Calculated properties

* tetragonal AgCu₂PSe₄ (space group I4̄2m): r2SCAN B0 64 GPa